Task: estimate the HSE06 (partly with r2SCAN force constants) + T-matrix and Boltzmann transport result for Fe_Si in 4H-SiC (4H polytype, hexagonal (h) Si site, charge -1, 5 unpaired electrons, no free-carrier scattering, 1e20 defects/cm³) (remark: the same calculation in r2SCAN missed its lab check on dopants that give free carriers; leaves out scattering by the defect's spin or reorientation).
Answer: mean phonon-defect scattering rate τ⁻¹ at 2 THz from the mass perturbation VM alone 0.076 ns⁻¹, mean phonon-defect scattering rate τ⁻¹ at 3 THz from the mass perturbation VM alone 0.44 ns⁻¹, mean phonon-defect scattering rate τ⁻¹ at 4 THz from the mass perturbation VM alone 1.8 ns⁻¹, mean phonon-defect scattering rate τ⁻¹ at 6 THz from the mass perturbation VM alone 22 ns⁻¹, mean phonon-defect scattering rate τ⁻¹ at 8 THz from the mass perturbation VM alone 99 ns⁻¹ and mean phonon-defect scattering rate τ⁻¹ at 12 THz from the mass perturbation VM alone 46 ns⁻¹